DFT results

[GGA-PBEsol] orthorhombic NaCuF3 (Pnma), (100) face, 5.6 Å film: calculated band gap = 0.0 eV